First-principles data

Within r2SCAN+rVV10, HfCl<sub>4</sub> on clean MgO(100) (non-dissociative adsorption, θ = 0.71 nm⁻²) (remark: a bond of the surface opens) is found to have a minimum Cl-Mg distance between adsorbate Cl and surface Mg of 2.73 angstrom, a minimum Hf-O distance between adsorbate Hf and surface O of 1.92 angstrom and a maximum change in Hf–Cl bond length upon adsorption of 0.122 angstrom.